First-principles data

Ga2GeSe in I-42d / TASK / hole mass (harmonic mean over directions) 0.229 m_e
TlVTe3 in C2221 / r²SCAN (remark: without LO-TO splitting) / top optical phonon 294 cm⁻¹
La2MnO4 in I4/mmm / DFT-LDA (remark: not the ground state) / net moment 0.58 μB per atom
K2SrSnTe4 in I-42m, uniaxial strain ε = -0.75% along [100] / GGA-PBEsol (remark: doubtful) / static permittivity 11.8
MnCo5P in P4/mmm / GGA-PBEsol / density 8.582 g/cm³ / mean distance to the nearest neighbour 2.260 Å / lattice constant a 3.505 Å / lattice constant c 5.995 Å / mean distance from the Co site to its first shell of neighbours 2.344 Å
Ru2GaP in P4/mmm, at the lattice parameters of Ru2AlP / SCAN / density of states within about 0.2 eV of the Fermi level 0.175 states/eV per atom / mean Fermi velocity 8.660 10⁵ m/s
ScIn3 in Fm-3m / BEEF-vdW / density of states within about 0.2 eV of the Fermi level 0.835 states/eV per atom / mean Fermi velocity 5.686 10⁵ m/s
Zr3B4 in Immm, at the lattice parameters of Ti3B4 / SG4 / density of states within about 0.2 eV of the Fermi level 0.399 states/eV per atom
La2Te2S in R-3m / vdW-DF-C09 / lowest optical phonon at the zone centre (negative if imaginary) 49.89 cm⁻¹
CoPtSi4 in P4/mmm / GGA-PBEsol / highest zone-centre vibration of the computed cell 443.6 cm⁻¹
KAu in Fm-3m / LC-ωPBE (remark: without LO-TO splitting) / top optical phonon 95 cm⁻¹
TiMg2 in P6/mmm / EAM (force field) (remark: without LO-TO splitting) / top optical phonon 337 cm⁻¹
ordered Sr0.5Ca0.5In2O4 in F-43m / r²SCAN+D3(BJ)-ATM (remark: without LO-TO splitting) / top optical phonon 618 cm⁻¹
CaYRh2 in P4/mmm / PET-OMat-S (machine-learned potential) (remark: without LO-TO splitting) / top optical phonon 231 cm⁻¹
Lu2PbBr2 in R-3m, at the lattice parameters of Lu2PbCl2 / r²SCAN+D3(BJ) / lowest optical phonon at the zone centre (negative if imaginary) 76.23 cm⁻¹
ScGa2Al3 in P-4m2 / SevenNet-0 (machine-learned potential) / lowest optical phonon at the zone centre (negative if imaginary) 48.81 cm⁻¹
Cu3Au-type NbIr3, (001) biaxial strain, ε = +0.75% / r²SCAN / computed band gap 0.00 eV
CuPt-ordered InSb0.5As0.5 in R3m / r²SCAN / density 5.560 g/cm³ / mean distance to the nearest neighbour 2.697 Å / lattice constant a 4.480 Å / lattice constant c 21.97 Å / mean distance from the Sb site to its 4 nearest neighbours 2.799 Å
LaAgCdP2 in P3m1 / PET-OMat-S (machine-learned potential) / volume 22.7 Å³ per atom
In2AlN3 in P-3m1 / r²SCAN0 / computed smallest direct gap 3.358 eV
Mo5RuRhAl in Pmm2 / GGA-PBEsol (remark: doubtful) / density of states within about 0.2 eV of the Fermi level 0.437 states/eV per atom
Y3NbRu4 in P4/mmm / TM (remark: doubtful) / density of states within about 0.2 eV of the Fermi level 0.432 states/eV per atom
TiRh7 in Fm-3m / PBEsol+SOC / density of states within about 0.2 eV of the Fermi level 0.897 states/eV per atom
NaCeSe2 in R-3m / GGA-PBEsol / lowest optical phonon at the zone centre (negative if imaginary) 113.5 cm⁻¹
NbF4 in P21/c, at the lattice parameters of VF4 / r²SCAN / density of states within about 0.4 eV of the Fermi level 0.484 states/eV per atom
Ge7C in Amm2, (001) biaxial strain, ε = -1.6% / HSE12 / volume 19.4 Å³ per atom
SrMgO4 in C2 / r²SCAN / static permittivity 8.5
SrPbF6 in Fm-3m / WC (remark: doubtful) / hole mass (harmonic mean over directions) 5.774 m_e
GaAl4As3N2 in R3m / GGA-PBEsol / energy of formation -0.33 eV per atom
CdY2Ag in P4/mmm, (001) biaxial strain, ε = -1.2% / mBEEF / volume 24.9 Å³ per atom
ordered Cd0.5Zn0.5Se in P-4m2, (001) biaxial strain, ε = +1% / r²SCAN / volume 25.8 Å³ per atom
YLuV2Se8 in I-4, +1.5% biaxial strain in the (001) plane / HSE12 / computed smallest direct gap 1.159 eV